1. La3SnO [Pm-3m, No. 221], ε_biax = +1.6% in the (001) plane, all other strains zero: GGA-PBEsol density of electronic states g(E) within roughly 0.2 eV on either side of the Fermi level 1.007 states/eV per atom, E(ε) − E(0) 7.144 meV/atom, ⟨σ∥⟩ (tension positive) 2.737 GPa
2. In3GaN3Sb [Cm, No. 8]: AM05 (remark: doubtful) density of electronic states g(E) within roughly 0.4 eV on either side of the Fermi level 0.191 states/eV per atom